Cu₂ZnTiTe₄ [P3₁], temperature: 900, doping: 19 by r²SCAN => N_v*K* (n-type, 10¹⁹ cm⁻³, 900 K) 0.2, n-type power factor anisotropy at 900 K (best-axis peak over worst-axis value at the same doping) 1.4, complexity factor at 900 K under 10¹⁹ cm⁻³ hole doping 0.7, thermoelectric power factor (PF) anisotropy ratio, best/worst axis, with hole doping optimised for the best axis (T = 900 K) 2.4